| crystal | system | theory | remark | result |
|---|---|---|---|---|
| α-cristobalite SiO2(101) with 4.9 single Si-OH groups per nm² | reaction O-SiH2(NHtBu)* + NH3 → O-SiH2(NH2)* + tBuNH2 (co-reactant's ligand exchange; following O-H* + SiH2(NHtBu)2 → O-SiH2(NHtBu)* + tBuNH2; the grafted Si is bonded to one O of the surface), 1.63 nm² surface cell | ωB97M-V//r²SCAN+rVV10 with a CCSD(T) cluster correction | r2SCAN+rVV10 missed its lab check on barriers; a higher saddle may lie on the way; a lower path may exist | forward reaction barrier from the adsorbed state 0.99 eV; transition state energy with respect to the isolated reactants 0.38 eV; maximum uphill energy along the full pathway through desorption, from any state to any later one 1.05 eV |
| (2×1) Si(100) with F on every dimer atom, one each | etch step (*Si)GeF3 + *Si-F → *Si + *Si + GeF4(g) (GeF4 leaving, with a neighbour's F; once the site has reacted with 2 F2; Ge in place of the reacting Si atom), 1.18 nm² surface cell | HSE06-D3(BJ)//r²SCAN+rVV10 | r2SCAN+rVV10 missed its lab check on barriers | activation energy Ea 2.42 eV; reverse barrier from the adsorbed products 0.56 eV; effective activation energy Ea,eff (largest uphill climb from any state to a later one, desorption included) 2.42 eV |